Simulation summary

single Cr atom on unsupported pristine single-layer graphene at 4% equibiaxial tensile strain, at the relaxed adatom position / r2SCAN+rVV10 / Bader charge of Cr 0.39 e / shortest Cr-C distance 2.36 Å
Cr/1H-NbS2 monolayer with one upper-face S monovacancy (one Cr atom, no substrate), relaxed adsorption configuration, approached from below / rev-vdW-DF2 / Bader charge of Cr 0.90 e / shortest Cr-S distance 2.19 Å / shortest Cr-Nb distance 2.86 Å